## gas-phase dissociative electron attachment e⁻ + AlCpH2 → AlCpH + H⁻
CCSD(T)//ωB97X-D3(BJ) results
remark: not checked against measurements
thermochemical threshold at 0 K: 2.64 eV

## Σ3 (111)[1-10] symmetric tilt grain boundary in fcc Cu, pulled along its normal at 0 K with the lateral lattice held, 12-site bicrystal 2.5 Å across at its narrowest with boundaries 12 Å apart
r2SCAN meta-GGA results
remark: not checked against measurements; too small to tell from the scatter between runs
change in the ideal tensile strength from the perfect crystal's (that being pulled the same way in its smallest cell): -0.3 %